When the Al$_\text{Sn}$–Nb$_\text{Sn}$ center in rutile SnO$_{2}$ (charge +1, spin 1/2, about Cs symmetry, nucleus: Sn with 6 O at 2.05 to 2.10 Å, 4.63 Å from the atom with the most spin, mean of 2 alike) is calculated with r2SCAN on HSE06 geometries (remark: the isotropic part lacks core polarization), the a$_{iso}$(¹¹⁹Sn) is 51.7 MHz and the anisotropic part (A∥ − a)/2 of the ¹¹⁹Sn hyperfine interaction is -0.81 MHz.